Computed values

1. ordered In0.75Al0.25As [#215], arsenic-site bromine, an ordered alloy: DD-RSH-CAM d_min(Br–Al), q = +2 2.66 angstrom, off-center displacement of Br (charge state +2) 0.06 angstrom